Simulation summary

## B2AsP (Pna21)
DFT-r2SCAN results
calculated density: 4.19 g/cc
energy above the convex hull of competing phases: 30 meV/atom
crystal binding energy relative to isolated atoms: 4.92 eV per atom

## Na$_{2}$GeO$_{3}$ (No. 9)
DFT-r2SCAN results
calculated density: 3.46 g/cc
energy above the convex hull of competing phases: 52 meV/atom
crystal binding energy relative to isolated atoms: 4.30 eV per atom
measured: Na2GeO3 (orthorhombic, Cmc21): density 3.31 g/cm³

## Bi3GeVMoO12 (Cc)
DFT-r2SCAN results
calculated density: 7.34 g/cc
energy above the convex hull of competing phases: -5 meV/atom
crystal binding energy relative to isolated atoms: 4.95 eV per atom

## TiHf$_{2}$S$_{6}$ (No. 164)
r²SCAN+D4 results
calculated density: 5.07 g/cc
energy above the convex hull of competing phases: 20 meV/atom

## CaTlN (No. 129)
DFT-r2SCAN results
calculated density: 7.45 g/cc
energy above the convex hull of competing phases: 114 meV/atom
crystal binding energy relative to isolated atoms: 3.46 eV per atom
electronic DOS g(E$_{F}$): 0.13 per eV per atom

## Al$_{2}$Be$_{3}$C$_{3}$ (No. 8)
DFT-r2SCAN results
calculated density: 2.72 g/cc
energy above the convex hull of competing phases: 106 meV/atom
crystal binding energy relative to isolated atoms: 5.33 eV per atom

## CoCa$_{2}$NaN$_{3}$ (No. 63)
DFT-r2SCAN results
calculated density: 3.24 g/cc
energy above the convex hull of competing phases: 16 meV/atom
crystal binding energy relative to isolated atoms: 4.08 eV per atom

## Co$_{6}$Zr$_{20}$As$_{21}$ (No. 164)
DFT-r2SCAN results
calculated density: 7.02 g/cc
energy above the convex hull of competing phases: 46 meV/atom
crystal binding energy relative to isolated atoms: 5.40 eV per atom
electronic DOS g(E$_{F}$): 0.22 per eV per atom

## In$_{2}$Ta$_{2}$C (No. 194)
DFT-r2SCAN results
calculated density: 11.48 g/cc
crystal binding energy relative to isolated atoms: 6.04 eV per atom
electronic DOS g(E$_{F}$): 0.39 per eV per atom

## Cu$_{16}$BiY$_{7}$O$_{32}$ (No. 3)
DFT-HSE06 results
calculated density: 6.41 g/cc

## Al$_{13}$Zr$_{5}$Ge$_{2}$ (No. 71)
DFT-r2SCAN results
calculated density: 4.55 g/cc
energy above the convex hull of competing phases: 7 meV/atom
crystal binding energy relative to isolated atoms: 4.66 eV per atom
electronic DOS g(E$_{F}$): 0.22 per eV per atom

## RHO-type zeolite SiO$_{2}$
BEEF-vdW results
calculated density: 1.42 g/cc
measured: SiO2 (hexagonal): density 2650 kg/m³, or 2.65 g/cm³ (298 K)